Simulation summary

4H-SiC (space group P63mc, #186), (F(i) + C(Si)) complex, at the h site of Si, total magnetic moment 0 μ_B for q = +1 and 1 μ_B for q = 0
functional: r2SCAN
remark: one charge is never the lowest (negative U); such barriers missed their lab check, and real ones can be far lower
classical electron-capture energy barrier from the crossing of the configuration-coordinate curves, initial charge +1: 0.15 eV
electron capture barrier from Marcus theory (initial charge state +1): 0.17 eV
classical hole capture barrier at charge 0 from the configuration coordinate diagram: 0.43 eV
nonradiative hole capture barrier in the Marcus approximation, charge state 0 before capture: 0.35 eV

w-AlN, (V(Al) + C(N)) complex, spin magnetic moments of 0 and 1 μB in charge states -2 and -3, respectively, metastable in charge state -2
functional: HISS
remark: the pair isn't bound at some charges; such barriers missed their lab check, and real ones can be far lower
classical electron-capture energy barrier from the crossing of the configuration-coordinate curves, initial charge -2: 1.96 eV
electron capture barrier from Marcus theory (initial charge state -2): 1.87 eV

monoclinic HfO2 (space group P21/c, #14), (V(O) + Ba(Hf)) complex, 3-fold Hf-coordinated O site, mean distance 2.08 Å, total magnetic moment 0 μB for q = +2 and 1 μB for q = +1
functional: HISS
remark: one charge is never the lowest (negative U); one vibration describes it poorly; the carrier changes its orbital on the way; the host also self-traps holes; such barriers missed their lab check, and real ones can be far lower
classical hole capture barrier at charge +1 from the configuration coordinate diagram: 0.50 eV

A-La2O3, point defect Ge(La), spin magnetic moments of 1 and 0 μB in charge states 0 and -1, respectively, metastable in charge state -1
functional: HISS
remark: one charge is never the lowest (negative U); one vibration describes it poorly; such barriers missed their lab check, and real ones can be far lower
classical electron-capture energy barrier from the crossing of the configuration-coordinate curves, initial charge 0: 0.06 eV
electron capture barrier from Marcus theory (initial charge state 0): 0.04 eV

MgO (space group Fm-3m, #225), point defect Ni(Mg), total magnetic moment 1 μB for q = +1 and 2 μB for q = 0
functional: r2SCAN
remark: such barriers missed their lab check, and real ones can be far lower
classical electron-capture energy barrier from the crossing of the configuration-coordinate curves, initial charge +1: 2.09 eV

α-Al2O3 (space group R-3c, #167), point defect Cu(Al), total magnetic moment 2 μB for q = 0 and 1 μB for q = -1
functional: HSE06
remark: such barriers missed their lab check, and real ones can be far lower
classical hole capture barrier at charge -1 from the configuration coordinate diagram: 0.57 eV
nonradiative hole capture barrier in the Marcus approximation, charge state -1 before capture: 0.44 eV

β-Si3N4, (O(N) + Al(Si)) complex, 3-fold Si-coordinated N site, mean distance 1.73 Å, total magnetic moment 1 μB for q = -1 and 0 μB for q = -2
functional: HSE06
remark: one charge is never the lowest (negative U); the pair isn't bound at some charges; from an extrapolated curve; such barriers missed their lab check, and real ones can be far lower
classical hole capture barrier at charge -2 from the configuration coordinate diagram: 2.37 eV

zinc-blende GaAs (space group F-43m, #216), (V(Ga) + O(As)) complex, total magnetic moment 2 μB for q = 0 and 1 μB for q = -1
functional: DD-r²SCAN
remark: the carrier changes its orbital on the way; from an extrapolated curve; such barriers missed their lab check, and real ones can be far lower
classical electron-capture energy barrier from the crossing of the configuration-coordinate curves, initial charge 0: 0.72 eV
electron capture barrier from Marcus theory (initial charge state 0): 1.09 eV
classical hole capture barrier at charge -1 from the configuration coordinate diagram: 0.01 eV
nonradiative hole capture barrier in the Marcus approximation, charge state -1 before capture: 0.00 eV

zinc-blende ZnS, point defect N(S), total magnetic moment 1 μB for q = 0 and 0 μB for q = -1
functional: DD-r²SCAN
remark: one vibration describes it poorly; such barriers missed their lab check, and real ones can be far lower
classical electron-capture energy barrier from the crossing of the configuration-coordinate curves, initial charge 0: 0.92 eV

HfZrO4 (space group Pc), C on O's site next to interstitial H, on the O site with 1 Hf + 2 Zr neighbours at a mean 2.11 Å, net spin 0 μB at charge +3 and 1 μB at charge +2, in a metastable form at charge +2
functional: DD-r²SCAN
remark: it has rearranged away from the named sites; one charge is never the lowest (negative U); the carrier changes its orbital on the way; the host also self-traps holes; such barriers missed their lab check, and real ones can be far lower
classical hole capture barrier at charge +2 from the configuration coordinate diagram: 0.13 eV
nonradiative hole capture barrier in the Marcus approximation, charge state +2 before capture: 0.06 eV

cubic Y2O3 (space group Ia-3, #206), point defect V(Y), 6-coordinate Y site, mean Y–O bond length 2.28 Å, spin-only moments 0 μB (charge -1) and 1 μB (charge -2), charge -1 in a higher-lying local minimum
functional: r2SCAN
remark: one charge is never the lowest (negative U); a lower electronic state was found; the host also self-traps holes; such barriers missed their lab check, and real ones can be far lower
classical hole capture barrier at charge -2 from the configuration coordinate diagram: 0.02 eV
nonradiative hole capture barrier in the Marcus approximation, charge state -2 before capture: 0.01 eV

zincite (ZnO), (V(O) + In(Zn)) complex, spin magnetic moments of 0 and 1 μB in charge states +3 and +2, respectively, metastable in charge state +2
functional: HSE06
remark: one charge is never the lowest (negative U); the pair isn't bound at some charges; one vibration describes it poorly; such barriers missed their lab check, and real ones can be far lower
classical hole capture barrier at charge +2 from the configuration coordinate diagram: 0.07 eV

wurtzite GaN (space group P63mc), Si on Ga's site next to interstitial H, net spin 1 μB at charge +1 and 0 μB at charge 0
functional: HSE06
remark: one charge is never the lowest (negative U); the pair isn't bound at some charges; from an extrapolated curve; such barriers missed their lab check, and real ones can be far lower
classical hole capture barrier at charge 0 from the configuration coordinate diagram: 0.02 eV

zinc-blende InP (space group F-43m), Rh on In's site, net spin 2 μB at charge 0 and 3 μB at charge -1
functional: DD-r²SCAN
remark: the spin is unsure; such barriers missed their lab check, and real ones can be far lower
classical electron-capture energy barrier from the crossing of the configuration-coordinate curves, initial charge 0: 0.29 eV
electron capture barrier from Marcus theory (initial charge state 0): 0.31 eV
nonradiative hole capture barrier in the Marcus approximation, charge state -1 before capture: 0.59 eV

Si2N2O (space group Cmc21, #36), point defect Cr(Si), total magnetic moment 2 μB for q = 0 and 3 μB for q = -1
functional: HISS
remark: from an extrapolated curve; such barriers missed their lab check, and real ones can be far lower
classical electron-capture energy barrier from the crossing of the configuration-coordinate curves, initial charge 0: 1.59 eV

bixbyite In2O3, point defect Se(O), total magnetic moment 0 μB for q = +2 and 1 μB for q = +1
functional: r2SCAN
remark: one charge is never the lowest (negative U); the host also self-traps holes; such barriers missed their lab check, and real ones can be far lower
classical hole capture barrier at charge +1 from the configuration coordinate diagram: 0.04 eV

monoclinic Ga2O3, (H(i) + N(O)) complex, 3-coordinate O site, mean O–Ga bond length 1.87 Å, spin-only moments 1 μB (charge +1) and 0 μB (charge 0), charge 0 in a higher-lying local minimum
functional: DD-r²SCAN
remark: one charge is never the lowest (negative U); the host also self-traps holes; such barriers missed their lab check, and real ones can be far lower
classical hole capture barrier at charge 0 from the configuration coordinate diagram: 1.34 eV
nonradiative hole capture barrier in the Marcus approximation, charge state 0 before capture: 1.15 eV

antiferrodistortive SrTiO3, point defect Hg(Ti), spin magnetic moments of 1 and 0 μB in charge states +1 and 0, respectively, metastable in charge state +1
functional: r2SCAN
remark: one charge is never the lowest (negative U); depends on the cell's size; may include a distortion of the host itself; such barriers missed their lab check, and real ones can be far lower
classical electron-capture energy barrier from the crossing of the configuration-coordinate curves, initial charge +1: 0.24 eV
electron capture barrier from Marcus theory (initial charge state +1): 0.16 eV
classical hole capture barrier at charge 0 from the configuration coordinate diagram: 0.01 eV
nonradiative hole capture barrier in the Marcus approximation, charge state 0 before capture: 0.02 eV

baddeleyite (ZrO2), point defect Au(Zr), total magnetic moment 1 μB for q = -4 and 0 μB for q = -5
functional: r2SCAN
remark: it has rearranged away from the named sites; one charge is never the lowest (negative U); an unsure charge correction; such barriers missed their lab check, and real ones can be far lower
classical electron-capture energy barrier from the crossing of the configuration-coordinate curves, initial charge -4: 0.03 eV
electron capture barrier from Marcus theory (initial charge state -4): 0.01 eV

c-BN, point defect C(N), total magnetic moment 1 μB for q = 0 and 0 μB for q = -1
functional: HISS
remark: from an extrapolated curve; such barriers missed their lab check, and real ones can be far lower
classical hole capture barrier at charge -1 from the configuration coordinate diagram: 0.13 eV

diamond cubic Si (space group Fd-3m, #227), (Cl(i) + C(Si)) complex, spin magnetic moments of 1 and 0 μB in charge states 0 and -1, respectively, metastable in charge state -1
functional: r2SCAN
remark: one charge would lose its carrier to a band; such barriers missed their lab check, and real ones can be far lower
classical electron-capture energy barrier from the crossing of the configuration-coordinate curves, initial charge 0: 0.13 eV
electron capture barrier from Marcus theory (initial charge state 0): 0.15 eV

α-quartz GeO2 (space group P3121, #152), point defect P(Ge), total magnetic moment 1 μB for q = 0 and 0 μB for q = -1
functional: HISS
remark: one charge is never the lowest (negative U); such barriers missed their lab check, and real ones can be far lower
classical electron-capture energy barrier from the crossing of the configuration-coordinate curves, initial charge 0: 0.03 eV
electron capture barrier from Marcus theory (initial charge state 0): 0.03 eV
nonradiative hole capture barrier in the Marcus approximation, charge state -1 before capture: 2.38 eV

zinc-blende GaP, point defect Ir(Ga), total magnetic moment 3 μB for q = -1 and 2 μB for q = -2
functional: HSE06
remark: the spin is unsure; from an extrapolated curve; such barriers missed their lab check, and real ones can be far lower
classical electron-capture energy barrier from the crossing of the configuration-coordinate curves, initial charge -1: 0.06 eV

rutile TiO2 (space group P42/mnm, #136), point defect Pt(Ti), total magnetic moment 0 μB for q = 0 and 1 μB for q = -1
functional: HISS
remark: depends on the cell's size; the host also self-traps holes; such barriers missed their lab check, and real ones can be far lower
classical hole capture barrier at charge -1 from the configuration coordinate diagram: 1.05 eV

α-quartz SiO2 (space group P3221, #154), (Zr(Si) + S(O)) complex, spin magnetic moments of 0 and 1 μB in charge states +2 and +1, respectively, metastable in charge state +2
functional: r2SCAN
remark: it has rearranged away from the named sites; one vibration describes it poorly; such barriers missed their lab check, and real ones can be far lower
classical hole capture barrier at charge +1 from the configuration coordinate diagram: 0.77 eV